First-principles data

Q: What does DFT-PBE give for Zn₄CdSSe₄ (R3m, No. 160) (under uniaxial strain of -0.75% in the [0001] direction)?
A: The strain energy per atom is 0.414 meV atom⁻¹ and the uniaxial stress (+ tensile, − compressive) is -0.664 GPa.

Task: estimate the DFT-PBE result for CrPrSe₃ (Pnma, No. 62).
Answer: ΔH_f -1.50 eV/atom

Task: estimate the DFT (r2SCAN) result for TeSeO₆ (Pmma, No. 51) (at the lattice parameters of WSeO₆) (remark: doubtful).
Answer: average DOS within approximately ±0.4 eV of the Fermi level 0.372 states/eV per atom

Task: estimate the DFT-PBEsol result for AlNaCs₂Cl₆ (Fm3̄m, No. 225).
Answer: minimum optical phonon frequency ω_min at the Γ point (imaginary modes negative) 51.28 1/cm, one-third of the trace of the high-frequency dielectric tensor 2.945, direction-averaged n(0) 1.716 and extraordinary minus ordinary refractive index 0.000

Q: What does DFT-PBE give for MgZnO2 (R3m) (+1.5% biaxial strain in the (0001) plane)?
A: The ε_s is 8.2.

Task: estimate the optB88-vdW result for Ga₂In₂SbAs₃ (R3m, No. 160).
Answer: volume per atom 28.7 Å3/atom

Task: estimate the DFT-PBE result for Co₂LiO₃ (C2/c, No. 15) (remark: doubtful: it includes the strain energy of another functional's geometry).
Answer: ΔH_f -1.19 eV/atom

Task: estimate the WC result for VHfO₄ (R3̄m, No. 166).
Answer: average DOS within approximately ±0.2 eV of the Fermi level 0.514 states/eV per atom, spin polarisation near the Fermi level 100 % and maximum local spin moment 0.998 μ_B

Task: estimate the DFT-PBE result for FeB-type titanium monosilicide (under uniaxial strain of +2% in the [100] direction).
Answer: average DOS within approximately ±0.2 eV of the Fermi level 0.330 states/eV per atom, strain energy per atom 3.052 meV atom⁻¹ and uniaxial stress (+ tensile, − compressive) 3.215 GPa

Task: estimate the SevenNet-0+D3(BJ) (machine-learned potential) result for ordered Ge₀.₂₅Si₀.₇₅O₂ (C2, No. 5) (ε_biax = -2.25% in the (001) plane, all other strains zero).
Answer: strain energy per atom 2.823 meV atom⁻¹ and avg. in-plane stress (+ = tension) -1.498 GPa

Task: estimate the DFT-PBEsol result for Bi₂LiNaO₆ (R3, No. 146).
Answer: ΔH_f -1.23 eV/atom

Task: estimate the DFT-PBEsol result for Zr₂BiKSe₆ (P4/mmm, No. 123).
Answer: calculated electronic band gap 0.00 eV

Q: What does SCAN give for Pd₂TiZrSi₄ (Pm, No. 6) (ε_biax = +2% in the (100) plane, all other strains zero)?
A: The calculated electronic band gap is 0.00 eV.

Q: What does DFT-PBEsol give for CrHfN₂ (P4/mmm, No. 123)?
A: The average DOS within approximately ±0.2 eV of the Fermi level is 0.352 states/eV per atom, the avg. Fermi velocity v_F is 5.726 10⁵ m/s, the spin polarisation near the Fermi level is 25.73 % and the maximum local spin moment is 2.468 μ_B.

Q: What does DFT-PBE give for Mn₃CdSe₄ (P3m1, No. 156) (+1.6% equibiaxial strain in (0001))?
A: The out-of-plane strain normal to (0001) is -1.669 %.

Q: What does DFT-PBEsol give for TiLa₂CaO₆ (R3̄, No. 148)?
A: The calculated minimum direct band gap is 3.312 eV.